First-principles data

Task: estimate the GGA-PBE result for FeMnRh<sub>2</sub> (Fm-3m, no. 225) (remark: doubtful: it includes the strain energy of another functional's geometry).
Answer: FeRh–MnRh mixing energy (Pm-3m endmembers as reference) 9.456 meV atom⁻¹